- gas-phase reaction P(NH2)3 → P(NH2)2 + NH2: PBE0-D3(BJ) R(P-N_LG) in the reactant, LG = leaving group 1.726 angstrom, summed Wiberg-Mayer bond order to the departing ligand 0.88, relaxed force constant of the dissociating bond 359 N/m, Σq_Bader over the atoms of the leaving ligand, reactant state -0.67 e, ΔE_elec for dissociation into unrelaxed fragments 382 kJ mol⁻¹
- reaction HCl* + O* → OH* + Cl* on Al-terminated θ-CuAl2(001) precovered with 13.7 O per nm², 1.46 nm² cell: harmonic transition-state theory on RPBE//rev-vdW-DF2 (remark: the surface itself rearranges; the layer rearranges into a lower form than its reference; the layer has a lower arrangement that the search missed; the layer rearranges into a higher form than its reference, and a lower one may exist; may include a further rebuilding of the surface; the path may rise further; only an estimate, as no saddle converged; may be too fast, as any rise to the separated fragments isn't counted) base-10 logarithm of the per-site reverse rate constant in s⁻¹ at 300 °C and unit coverages -11.9
- amorphous InGaZnO4, O atom (bonded to 2 In, 1 Ga and 1 Zn; 3.54 Å from the defect) at an O vacancy holding one H (charge -1; as H on metal; the missing O was bonded to 1 In, 1 Ga and 1 Zn; nearest metals In at 1.8 Å, Zn at 1.9 Å, Ga at 2.1 Å, In at 2.7 Å and In at 3.5 Å): DFT-r2SCAN (remark: not checked against measurements; a learned potential made the glass; it may ionize in a larger cell; metals trap two of the electrons, and in HSE06 such forms are almost never as stable as charge +1; without the cell's charged background, about 0.2 eV higher per unit of positive charge; with the core hole its sign may differ) initial-state O 1s core-level shift (CLS) from the mean O binding energy in the defect-free film 0.09 eV, initial-state O 1s core-level binding energy shift relative to the same atom in the defect-free structure -0.10 eV
- diamond cubic Si, N(Si)–C(i), charge -1, C1 symmetry, local vibrational mode: the highest of 5: RPBE at r²SCAN's lattice ω_harm (64-site cell, 1 k-point) 832 cm^-1